DFT results

We ran r2SCAN meta-GGA on In-site Zn next to a vacancy on the In sublattice (ZnIn–VIn) in cubic In2O3 and found that its binding energy (positive if they attract) (Zn_In(-1) + v_In(0) → Zn_In–v_In(-1)) is 0.48 eV.
We ran r2SCAN meta-GGA on the (110) surface of TiW (Fd-3m) (ending in TiW over TiW) and found that its tensile surface stress averaged over directions is 2.5 N/m.
When the (10-10) surface of SrCo2Al9 (P6/mmm) (ending in SrAl over 2 Al) is calculated with r2SCAN meta-GGA, the work function is 3.68 eV.
When MnPS3 (#162) is calculated with r2SCAN+rVV10, the computed layer band gap is 2.07 eV.
We ran r2SCAN+U on the (100) face of TiWO4 (#10) (O-terminated, with 2 O and Ti2W beneath, from the bulk band edges) and found that its ionization potential is 5.81 eV.
We ran HSE06 hybrid DFT on Zr-site Y next to Zr-site Y (YZr–YZr) in monoclinic ZrO2 and found that its net spin moment (charge 0) is 0 μB and its net spin moment (charge -2) is 0 μB.
We ran r2SCAN with HSE06 band edges on the O self-interstitial (O_i) in orthorhombic perovskite LaScO3 (in the growth limit that most favours this defect) and found that its formation energy with Fermi level in mid gap is 1.41 eV.
We ran r2SCAN with HSE06 band edges on interstitial Ge in Ca5Ge3O11 (P-1) (in the growth that favours it most) (remark: further charges may be stable) and found that its formation energy with Fermi level at valence band top (charge +4) is -5.98 eV, its formation energy with Fermi level at valence band top (charge +3) is -3.95 eV, its formation energy with Fermi level at valence band top (charge +2) is -2.56 eV, its formation energy with Fermi level at valence band top (charge +1) is 1.12 eV and its formation energy with Fermi level at valence band top (charge 0) is 3.72 eV.